Calculated properties

Compound & Space group & System & Functional & Result \\
\hline
Al$_2$BP$_3$ & I$\bar{4}$m2, No. 119 & +4.5% shear strain between [110] and [001] & PBEsol & ΔE vs. the undeformed cell 7.446 meV per atom; shearing stress 3.081 GPa \\
HfTi$_2$SiC$_4$ & P3m1, No. 156 & +0.8% biaxial strain in the (0001) plane & r²SCAN & ΔE vs. the undeformed cell 1.343 meV per atom; direction-averaged in-plane stress σ$_{ip}$ (positive for tension) 2.050 GPa \\
MgZnO$_2$ & R3m, No. 160 & -0.5% biaxial strain in the (0001) plane & PET-OMAD-S (machine-learned potential) & ΔE vs. the undeformed cell 0.447 meV per atom; direction-averaged in-plane stress σ$_{ip}$ (positive for tension) -1.218 GPa \\
Bi$_3$S$_3$O$_2$ & I4/mmm, No. 139 & +1.6% biaxial strain in the (001) plane & r²SCAN+D3(BJ) & ΔE vs. the undeformed cell 6.467 meV per atom; direction-averaged in-plane stress σ$_{ip}$ (positive for tension) 3.089 GPa \\